DFT results

Within MS-PBEl, Ru5Si3 (space group Pbam) is found to have a density of states within about 0.4 eV of the Fermi energy of 0.717 states/eV per atom. Within PBEsol, a neutral Zn-on-Cu antisite in MnCu4ZnAl2 (space group P4/mmm) (32-atom cell) is found to have a density of states within about 0.4 eV of the Fermi energy of 0.369 states/eV per atom, a spin polarization around the Fermi energy of -17.28 %, a cell spin magnetic moment of 12.27 μ_B and a maximum atom-resolved spin moment of 3.119 μ_B. Within PBEsol, W3PN2 (space group R32) is found to have a density of states within about 0.4 eV of the Fermi energy of 0.547 states/eV per atom, a G_VRH of 52.81 GPa, a VRH-averaged elastic modulus E of 148.8 GPa, a frequency of the highest optical mode at Γ in the computed cell of 518.0 cm^-1, a polycrystalline Poisson's ratio ν (Hill average) of 0.409 and an aggregate compressional wave velocity V_P of 4.889 km s⁻¹. Within r2SCAN+SOC, a Pt8Ge(100) slab (space group I4/mmm) (12.4 Å thick) is found to have a density of states within about 0.2 eV of the Fermi energy of 0.995 states/eV per atom. Within r²SCAN, an YPd2Zn4(100) slab (space group P42/mnm) (3.7 Å thick) is found to have a surface energy per unit area of 1.44 J/m². Within r2SCAN+D3(BJ)-ATM, an AgIn2AsSe2(100) slab (space group I-4m2) (8.5 Å thick) is found to have a surface energy per unit area of 0.54 J/m². Within HSE06, an AlSiP3(100) slab (space group Pnma) (8.8 Å thick) is found to have an average nearest-neighbour interatomic distance of 2.247 Å, a slab thickness between the outermost nuclei of 7.608 Å and a shortest nearest-neighbor distance of 2.157 Å. Within LDA, Ag-site Au (Au_Ag) (site 2 of 2) in Ag3PSe4 (space group Pmn21) (1 out of 12) (remark: doubtful: it includes the strain energy of another functional's geometry) is found to have a substitutional energy of 0.63 eV.